Q: What does optB88-vdW//rev-vdW-DF2 give for the surface reaction CH₃CH₂C(O)CHCHCHCH_ads → CH₃CHC(O)CHCHCHCH_ads + H_ads on single-crystal Rh(111) (remark: the same calculation in rev-vdW-DF2 missed its lab check)?
A: The activation barrier relative to the adsorbed reactant is 0.45 eV.

Q: What does RPBE//rev-vdW-DF2 give for the reaction Ru(acac)2(CO)2* → Ru(acac)2(CO)* + CO* on Ru(0001) precovered with 7.5 H per nm² (1.59 nm² cell, acac: acetylacetonate) (remark: the reactant is unbound in this method, so this means little)?
A: The activation barrier relative to the adsorbed reactant is 0.28 eV.

Q: What does RPBE//rev-vdW-DF2 give for the loss of one F atom from adsorbed MoO₂F to the Mo(110) surface, leaving MoO₂* and F*, at a silicon precoverage of 16.9 atoms per nm² (periodic surface cell of 1.12 square nanometres) (remark: the surface itself rearranges; the layer rearranges into a higher form than its reference, and a lower one may exist; an adsorbed state may be short-lived; the barrier may be too high, as the path starts above the reactants' lowest state)?
A: The activation barrier relative to the adsorbed reactant is 0.40 eV.

Task: estimate the r2SCAN+rVV10//rev-vdW-DF2 result for F atom transfer from adsorbed MoF₆ to the Si-terminated (112) surface of tetragonal MoSi₂, leaving MoF₅* (remark: the same calculation in rev-vdW-DF2 missed its lab check; the saddle is mainly another motion than the bond's breaking).
Answer: activation barrier relative to the adsorbed reactant 0.43 eV and ETS relative to the gas-phase reactant -2.73 eV

Q: What does RPBE//rev-vdW-DF2 give for the reaction Ni(Me-amd)2* → Ni(Me-amd)* + Me-amd* on Al/Ni-terminated NiAl(110) (Me-amd: N,N'-dimethylacetamidinate) (remark: the saddle has no imaginary mode on a rigid slab)?
A: The activation barrier relative to the adsorbed reactant is 0.38 eV and the ETS relative to the gas-phase reactant is -0.60 eV.

Q: What does optB88-vdW//rev-vdW-DF2 give for the surface reaction HCN_ads → CH_ads + N_ads on single-crystal Ir(111) (remark: the same calculation in rev-vdW-DF2 missed its lab check)?
A: The activation barrier relative to the adsorbed reactant is 0.93 eV and the ETS relative to the gas-phase reactant is -0.34 eV.

Task: estimate the rev-vdW-DF2 result for CH₃CH₂CH₂(ads) → CH₃CHCH₂(ads) + H(ads) on Al-terminated γ-TiAl(110) (remark: this method missed its lab check).
Answer: activation barrier relative to the adsorbed reactant 0.90 eV

Q: What does optB88-vdW//rev-vdW-DF2 give for the decomposition of chemisorbed or physisorbed CH₂C to surface-bound CHC and H on Al/Sc-terminated Al₃Sc(111) (remark: the same calculation in rev-vdW-DF2 missed its lab check)?
A: The activation barrier relative to the adsorbed reactant is 1.06 eV.

Q: What does rev-vdW-DF2 give for the reaction Mo(NH3)I* → Mo(NH3)* + I* on Mo/N-terminated β-Mo2N(001) (remark: this method missed its lab check)?
A: The activation barrier relative to the adsorbed reactant is 0.03 eV.

Q: What does r2SCAN+rVV10//rev-vdW-DF2 give for the reaction Al(N(CH3)2)(EtCp)* → Al(N(CH3)2)* + (EtCp)* on Al-terminated RuAl(100) (remark: the same calculation in rev-vdW-DF2 missed its lab check)?
A: The activation barrier relative to the adsorbed reactant is 0.74 eV.

Q: What does r2SCAN+rVV10//rev-vdW-DF2 give for the reaction AlClI2* → AlI2* + Cl* on Al-terminated Al3Ti(110) (remark: the same calculation in rev-vdW-DF2 missed its lab check)?
A: The activation barrier relative to the adsorbed reactant is 0.20 eV and the ETS relative to the gas-phase reactant is -2.18 eV.

Task: estimate the RPBE//rev-vdW-DF2 result for NO* → N* + O* on Ni/Si-terminated NiSi(111).
Answer: activation barrier relative to the adsorbed reactant 0.16 eV